GGA-PBEsol predicts that the (110) surface of SnSSe [F-43m] (9.4 Å film) has an EA of 5.1 eV.
GGA-PBEsol predicts that the (100) surface of θ-Al2O3 [C2/m] (11.5 Å film) has an EA of 2.6 eV. In the lab, Al2O3 (phase not stated) shows an electron affinity of 1.92 eV.
vdW-DF-cx predicts that a (100) film of Cs2MoOF5 (about 10 Å thick ({110} on the underlying cubic axes), with Br for the outermost F) has an EA of 4.4 eV.
HSE06+D3(BJ) predicts that a nanosheet of Pt5Se7Te3 [Cm] (2 monolayers) (remark: doubtful: this k-mesh is coarse for a metal) has an EA of 5.0 eV.